CaBr2F8 [P4/mcc] by r²SCAN+rVV10 => bulk modulus K 20 GPa
PaMn3Ni2 [Amm2] by r²SCAN => bulk modulus K 114 GPa